Simulation summary

We ran r2SCAN+rVV10+SOC on TaNbAs2P2 [P1] (remark: doubtful: it includes the strain energy of another functional's geometry) and found that its mixing energy relative to TaNbAs4 and TaNbP4 in the Cm structure is 19.58 meV atom⁻¹. We ran r2SCAN+rVV10+SOC on Ta2Nb2As5P3 [P1] (remark: doubtful: it includes the strain energy of another functional's geometry) and found that its mixing energy relative to TaNbAs4 and TaNbP4 in the Cm structure is 20.31 meV atom⁻¹.